Calculated properties

Task: estimate the transition-state theory on r2SCAN+rVV10 result for MoO2Cl2 adsorbed on a full inhibitor layer of benzaldehyde (bound by benzaldehyde → benzaldehyde*; 2.2 per nm²), less one molecule per cell, on clean (100) surface of TiN (slab cell with a surface area of 1.78 nm²) (remark: not checked against measurements; with estimated vibrations).
Answer: Arrhenius activation energy of molecular desorption (400 °C) 4.67 eV, log10 of the prefactor of molecular desorption in s⁻¹ (400 °C) 19.1, log10 of the rate constant of molecular desorption in s⁻¹ (250 °C) -25.9, log10 of the rate constant of molecular desorption in s⁻¹ (400 °C) -15.8 and log10 of the rate constant of molecular desorption in s⁻¹ (550 °C) -9.5

Task: estimate the transition-state theory on r2SCAN+rVV10 result for H2 adsorbed on a full inhibitor layer of diethyl sulfide (bound by Et2S → C2H5S* + C2H5*; 2.5 per nm²) on clean Ru(0001) (1.57 nm² surface unit cell, gas-phase pressure of 10 Pa) (remark: this method missed its lab check on layers' densities and losses; a bond of the adsorbed molecule is much longer than in the gas; the reference surface relaxed to a lower form).
Answer: log10 of the equilibrium fractional coverage by the intact molecule, ignoring reactions (250 °C) -4.3

Q: What does transition-state theory on HSE06-D3(BJ)//r2SCAN+rVV10 give for the reaction Hf(NEtMe)4 → HfC12H32N4(H)* (in which the surface's O-H bond parts, with what it took from the surface in brackets; Hf(NEtMe)4 = tetrakis(ethylmethylamido)hafnium) at a full inhibitor layer of butanethiol (bound by BuSH + OH* → C4H9S* + H2O; 3.3 per nm²) on a-HfO$_2$ slab with 6.7 surface OH per nm² (1.19 nm² surface unit cell, gas-phase pressure of 10 Pa) (remark: not checked against measurements; from a constrained structure, not a true saddle; one patch of a glass that a learned potential made; the product can fall back, so it assumes a further step that takes 1 s; the top may be a constrained point on the way into the layer; with estimated vibrations)?
A: The log10 of the net rate per site in s⁻¹, ignoring competing reactions (250 °C) is -6.1 and the log10 of the net rate per site in s⁻¹, ignoring competing reactions (350 °C) is -8.1.

Q: What does transition-state theory on optB88-vdW//r2SCAN+rVV10 give for the reaction O-H* + AlH3(NMe3) → O-AlH2(NMe3)* + H2 (AlH3(NMe3) = trihydrido(trimethylamine)aluminium) at a full inhibitor layer of (dimethylamino)trimethylsilane (bound by SiMe3(NMe2) + H* → SiC3H9* + C2H7N; 2.8 per nm²) on amorphous SiO2 with 4.1 OH per nm² (1.45 nm² cell, gas at 10 Pa) (remark: not checked against measurements; one patch of a glass that a learned potential made; the slab has a lower form; with estimated vibrations)?
A: The log10 of the net rate per site in s⁻¹, ignoring competing reactions (150 °C) is -8.3, the log10 of the net rate per site in s⁻¹, ignoring competing reactions (250 °C) is -6.9 and the log10 of the net rate per site in s⁻¹, ignoring competing reactions (350 °C) is -5.9.

Q: What does rev-vdW-DF2//r2SCAN+rVV10 give for the reaction Hf(NMe2)4 → Hf(NMe2)3* + NMe2* (Hf(NMe2)4 = tetrakis(dimethylamido)hafnium) at a full inhibitor layer of pentanenitrile (bound by BuCN → C5H8N* + ½ H2; 2.7 per nm²) on clean W(110) (slab cell with a surface area of 1.48 nm²) (remark: not checked against measurements)?
A: The transition-state energy (relative to the separated reactants) is 1.22 eV, the activation barrier (from the adsorbed state) is 1.99 eV, the shift of the transition-state energy by the inhibitor (inhibited less uninhibited surface, each at its best site) is 4.22 eV and the reaction energy (from the separated reactants to the adsorbed products) is 0.63 eV.

Task: estimate the r2SCAN+rVV10 result for the reaction CoCp(CO)2 → Co(C5H5)(CO)* + CO* (CoCp(CO)2 = dicarbonyl(cyclopentadienyl)cobalt) on clean Cu(111) (slab cell with a surface area of 0.88 nm²) (remark: a structure isn't fully relaxed).
Answer: Co-C distance at the transition state (a bond that the reaction breaks) 2.42 Å and lower bound on the transition state's imaginary frequency 210 cm-1